First-principles data

pristine TiN(100), surface Ti atom (bonded to 5 N, and to 2 C of the adsorbate; 0.3 Å above the adsorbate-free surface's top heavy atom) beside intact adsorbed RuCpEt(CO)2, coverage 0.86 per nm² by r²SCAN ΔSCF on r²SCAN+rVV10 geometries (remark: its lab check passed, but had no case like this) => Ti 2p3/2 binding energy shift relative to the substrate peak 0.18 eV, Ti 2p3/2 CLS in the initial-state approximation, relative to the substrate peak 0.16 eV, final-state contribution to the Ti 2p3/2 core-level shift relative to the substrate peak 0.02 eV